Calculated properties

Ni2SmSi2 [I4/mmm], (112) surface plane, no spin | r2SCAN | E_surf 1.74 J m-2
Ta3Sc6C8 [P-31m], He(i) center | r2SCAN (remark: in a cell of 17 atoms) | E_bind (single He interstitial) -0.81 eV | volume change on inserting one He atom 2.5 Å^3
Sr16Mn8O29 [P1] | r²SCAN+U | mean atomic volume 13.8 Å³/atom
PbMn4O7(SeO3) [P1] | r²SCAN+U+rVV10 | E_form -1.61 eV per atom
Pd6La2Ge [Fm-3m] | r2SCAN | net magnetization 0.00 μB/atom
Pd2Ni13Ta5 [I4/mmm] | r2SCAN | surface energy of the most stable facet and termination 1.80 J m-2 | work function of the most stable termination of the lowest-energy surface 4.41 eV
RbIr2B2 [I4/mmm] | r²SCAN+rVV10 | E_form -0.26 eV per atom
Zn15Ti16RuO48 [R3], wavelength: 450, thickness: 1000, diameter: 30, bias: 2, gap: own, bands: semilocal | r²SCANh, with r²SCAN's spin-orbit correction | calculated photodiode Eg 2.15 eV
Nb2Se [P4/nmm] | r²SCAN+rVV10 | net magnetization 0.00 μB/atom
ordered NaTa0.5Nb0.5Te2 [P-6m2] | r²SCAN+rVV10 | mean atomic volume 24.9 Å³/atom
TaHfO3N [P21/c] | r2SCAN | mean atomic volume 11.1 Å³/atom
Mn8Si2B3 [Pmmn] | r2SCAN | calculated energy gap 0.00 eV